First-principles data

Formula & Space group & Case & Theory & Remark & Result \\
\hline
monoclinic HfO₂ & - & Sn_Hf–Si_Hf, charge +1, C1 symmetry, local vibrational mode: the highest of 3, mainly a stretch of O-Si & PBEsol at r²SCAN's lattice & its lab check passed, but had no case like this & wave number within the harmonic approximation 874 cm⁻¹ \\
H/Si(110) & - & band of the Si-H stretch of SiH bonded to Ge and two Si (one mode per cell) at the reacting site after the step H* + H* → H2(g) (at two bonded surface atoms (Si-H and Ge-H)), cell area 1.3 nm² & r²SCAN+rVV10 & the product may have lower forms & wave number (harmonic) 2131 cm⁻¹; Morse-corrected vibrational frequency 2050 cm⁻¹; harmonic frequency with H replaced by D 1532 cm⁻¹ \\
zinc blende SiGe & - & Hᵢ–Fᵢ, an ordered alloy, charge 0, C3v symmetry, local vibrational mode: the 2nd highest of 5, mainly a stretch of Si-F & r2SCAN meta-GGA & - & wave number within the harmonic approximation 611 cm⁻¹; ω_harm (64-site cell, 1 k-point) 612 cm⁻¹; harmonic wavenumber for ²⁸Si → ³⁰Si substitution at a site 1.70 Å from the F atom of the defect 603 cm⁻¹ \\
a-SiO₂ terminated by OH at an areal density of 4.1 nm⁻² & - & band of the rock of CH3 bonded to Si (mixed with the antisymmetric Si-C stretch of CH3 bonded to Si; the 3rd highest in wavenumber of 3 such; 3 modes per cell) at the reacting site after the step O-H* + SiMe3(OEt) → O-SiMe3* + EtOH, cell area 1.5 nm² & r²SCAN+rVV10 & such values missed their lab check in r2SCAN+rVV10; one small patch, and a learned potential made the glass; the product may have lower forms & mean harmonic wavenumber weighted by IR intensity 695 cm⁻¹; harmonic frequency with H replaced by D 556 cm⁻¹ \\
hydroxylated α-Al2O3(0001), with 15.3 bridging OH per nm² & - & band of the antisymmetric Mo-F stretch of F bonded to Mo (the lower in wavenumber of 2 such; 2 modes per cell) at the reacting site after the step O-MoF5* + H2O → O-MoF4(OH)* + HF (earlier: MoF6 binds at O-H and loses F as HF), 1.4 nm² cell & DFT (PBEsol) & such values missed their lab check in r2SCAN+rVV10; the product may have lower forms; less sure, as it couples to atoms that were held & mean harmonic wavenumber weighted by IR intensity 559 cm⁻¹ \\
GaP & - & Hᵢ–Zn_Ga, charge 0, C3v symmetry, local vibrational mode: the 3rd highest of 4, 2-fold degenerate, in a phonon gap & r2SCAN meta-GGA & its lab check passed, but had no case like this; less sure, as it changed much in a smaller cell & wave number within the harmonic approximation 320 cm⁻¹ \\
bixbyite In₂O₃ & Ia3̄ & N_O–C_O, charge +3, C1 symmetry, local vibrational mode: the 5th highest of 7 & r2SCAN meta-GGA & its lab check passed, but had no case like this & wave number within the harmonic approximation 765 cm⁻¹; harmonic wavenumber after ¹⁴N → ¹⁵N isotopic substitution at the defect N atom 751 cm⁻¹; vibrational frequency in the harmonic approximation with the defect's C labelled as ¹³C rather than ¹²C 764 cm⁻¹ \\
AlN & - & Nᵢ–Hᵢ, charge 0, C1 symmetry, local vibrational mode: the 3rd highest of 4, mainly a stretch of N-N & PBEsol at r²SCAN's lattice & - & wave number within the harmonic approximation 1103 cm⁻¹ \\
4H-SiC & P63mc & C on Si's site, 4H polytype, charge 0, C3v symmetry, local vibrational mode: the 3rd highest of 3, mainly a stretch of C-C, in a phonon gap & PBEsol at r²SCAN's lattice & its lab check passed, but had no case like this & wave number within the harmonic approximation 699 cm⁻¹ \\
rhombohedral LaAlO3 & R-3c & interstitial H, charge +1, C1 symmetry, local vibrational mode: the 2nd highest of 3, a bend or wag of H across its bond to O & HSE06 at r²SCAN's lattice & - & wave number within the harmonic approximation 1149 cm⁻¹ \\
β-Si3N4 & P63/m & Hf on Si's site next to Si on N's site, charge +3, Cs symmetry, local vibrational mode: the highest of 3 found about its light atoms, mainly a stretch of N-Si & r2SCAN meta-GGA & further local modes may be missing; may lie within the host's longitudinal optical band & wave number within the harmonic approximation 1149 cm⁻¹; harmonic vibrational frequency with silicon-30 substituted for the defect's silicon-28 atom 1144 cm⁻¹ \\
monoclinic ZrO₂ & - & Si_Zr–C_O, charge +4, at a 3-fold site of O, C1 symmetry, local vibrational mode: the highest of 3, mainly a stretch of O-C & RPBE at r²SCAN's lattice & its lab check passed, but had no case like this & wave number within the harmonic approximation 1499 cm⁻¹ \\
HfZrO4 & Pc & interstitial H next to interstitial O, polar orthorhombic phase, Hf and Zr in alternate (001) planes, charge -1, at a 3-fold site of O, C1 symmetry, local vibrational mode: the 2nd highest of 3 found about its light atoms, a bend or wag of H across its bond to O & RPBE at r²SCAN's lattice & further local modes may be missing & wave number within the harmonic approximation 1100 cm⁻¹ \\
gaseous SnF(OH)⁺ & - & doublet, cation of: fluoro(hydroxo)tin & ωB97X-D3(BJ) & - & harmonic wavenumber of normal mode 1 of 6 in order of increasing frequency 148 cm⁻¹; harmonic wavenumber of normal mode 2 of 6 in order of increasing frequency 320 cm⁻¹; harmonic wavenumber of normal mode 3 of 6 in order of increasing frequency 568 cm⁻¹; harmonic wavenumber of normal mode 4 of 6 in order of increasing frequency 681 cm⁻¹; harmonic wavenumber of normal mode 5 of 6 in order of increasing frequency 824 cm⁻¹; harmonic wavenumber of normal mode 6 of 6 in order of increasing frequency 3758 cm⁻¹ \\
Ge & - & Hᵢ–C_Ge, at the measured lattice, charge -1, C3v symmetry, local vibrational mode: the highest of 4, mainly a stretch of C-H & r2SCAN meta-GGA & - & wave number within the harmonic approximation 2913 cm⁻¹; ω_harm (64-site cell, 1 k-point) 2900 cm⁻¹; harmonic vibrational frequency of the deuterated defect (H → D) 2135 cm⁻¹; vibrational frequency in the harmonic approximation with the defect's C labelled as ¹³C rather than ¹²C 2905 cm⁻¹ \\